Simulation summary

Ac2ScInO6 (P21/c, No. 14); r2SCAN meta-GGA; electron m* (∥ b): 0.38 m0; conduction-band effective mass at 15° from the normal to the (001) plane: 0.40 m0; electron effective mass at 15° from the a axis: 0.41 m0
Cs3Mg2H7 (I4/mmm, No. 139); r2SCAN meta-GGA; electron eff. mass (ab plane): 0.51 m0; electron effective mass along the c axis: 19 m0
Ca2MnO3Cl (P4/nmm, No. 129); r²SCAN+U+rVV10; electron eff. mass (ab plane): 0.83 m0
MgZn4Co6O16 (Cm, No. 8); r²SCAN+U; electron m* (∥ b): 1.8 m0; a-axis electron effective mass: 1.9 m0
MgInRhO4 (P4122, No. 91); r2SCAN meta-GGA; electron eff. mass (ab plane): 0.72 m0; electron effective mass along the c axis: 5.5 m0
Ba2ZnSnS5 (Cmc21); r²SCAN+rVV10; a-axis electron effective mass: 0.27 m0; electron m* (∥ b): 0.35 m0; electron effective mass along the c axis: 0.49 m0
C3H4LiN7O (P-1, No. 2); r²SCAN+rVV10; electron effective mass at 11° from [110]: 1.7 m0; electron effective mass at 18° from the a axis: 2.3 m0; conduction-band effective mass at 9° from the normal to the (001) plane: 2.5 m0
MgHg2S3 (Cmc21, No. 36); r²SCAN+rVV10; electron effective mass along the c axis: 0.16 m0; electron m* (∥ b): 0.16 m0; a-axis electron effective mass: 0.17 m0
TlPb2LaSe4 (P2/m, No. 10); r²SCAN+rVV10; electron m* (∥ b): 0.27 m0; electron effective mass at 9° from [101]: 0.65 m0; electron effective mass at 10° from [10−1]: 2.9 m0
ilmenite potassium metaantimonate; r2SCAN meta-GGA; electron eff. mass (ab plane): 0.39 m0; electron effective mass along the c axis: 0.73 m0
Cs3RbW2S8 (P-3m1, No. 164); r²SCAN+rVV10; electron eff. mass (ab plane): 1.4 m0; electron effective mass along the c axis: 2.4 m0
Ca4BiSbO (I4mm, No. 107); r²SCAN+rVV10; electron eff. mass (ab plane): 0.19 m0; electron effective mass along the c axis: 1.1 m0
PbZnF6 (R-3); r2SCAN meta-GGA; electron eff. mass (ab plane): 0.71 m0; electron effective mass along the c axis: 0.61 m0
C10H8Br2N2Pb (C2/c, No. 15); r²SCAN+rVV10; electron effective mass along the c axis: 1.1 m0; effective mass of electrons normal to the (100) plane: 5.5 m0; electron m* (∥ b): 6.2 m0
Cs2TlPu3O12 (C2/m, No. 12); r2SCAN meta-GGA; electron m* (∥ b): 3.3 m0; conduction-band effective mass at 15° from the normal to the (001) plane: 4.4 m0; electron effective mass at 15° from the a axis: 9.0 m0
Ba2GaSiP (P21/m); r²SCAN+rVV10; electron m* (∥ b): 0.29 m0; electron effective mass at 10° from [101]: 0.41 m0; electron effective mass at 4° from [10−1]: 1.6 m0
sodium hexabromoplatinate(IV) (Na2PtBr6) (R-3, No. 148); r²SCAN+rVV10; electron eff. mass (ab plane): 2.4 m0; electron effective mass along the c axis: 1.2 m0
C10H20Cl2N4Pd (P21/c, No. 14); r²SCAN+rVV10; electron m* (∥ b): 32 m0; electron effective mass along the c axis: 36 m0
Sr3AgF7 (Cmcm); r2SCAN meta-GGA; electron effective mass along the c axis: 0.67 m0; electron m* (∥ b): 0.68 m0; a-axis electron effective mass: 0.75 m0
Y2SbH3 (C2/m, No. 12); r2SCAN meta-GGA; conduction-band effective mass at 6° from the normal to the (001) plane: 0.33 m0; electron effective mass at 6° from the a axis: 0.54 m0; electron m* (∥ b): 0.89 m0
HgScNpO6 (P312, No. 149); r2SCAN meta-GGA; electron eff. mass (ab plane): 38 m0; electron effective mass along the c axis: 9.8 m0
C14H12Cl2N2O (P-1, No. 2); r²SCAN+rVV10; electron effective mass at 20° from [1−11]: 6.5 m0; electron effective mass m* along a direction tilted 17° from the reciprocal axis b*: 8.2 m0; electron effective mass at 10° from [10−1]: 10 m0
calcium indium sulfide (CaIn2S4) (Cccm, No. 66); r2SCAN meta-GGA; a-axis electron effective mass: 0.26 m0; electron effective mass along the c axis: 0.78 m0; electron m* (∥ b): 1.3 m0
Cs3GaGe2O7 (C2/c, No. 15); r2SCAN meta-GGA; electron mass 12° off the c-axis: 0.41 m0; electron m* (∥ b): 0.45 m0; effective mass of conduction electrons along a direction inclined 12° to the reciprocal lattice vector a*: 0.47 m0